Calculated properties

compound	system	functional	remark	E_bind vs. free atom (> 0 if bound) [eV]
a single Fe adatom on Cu(111)	unreacted with the surface	r²SCAN+rVV10	this method missed its lab check	3.02